First-principles data

BaPbS2 (space group Pm), on the lattice of BaSnS2; r2SCAN meta-GGA; mean distance to the closest neighbouring atom: 2.773 Å; mean bond length between the Pb site and its 3 nearest neighbours: 2.728 Å
Rb2InSbI6 (space group R3), at p = 1 GPa; mBEEF; atomic volume: 44.6 Å³ per atom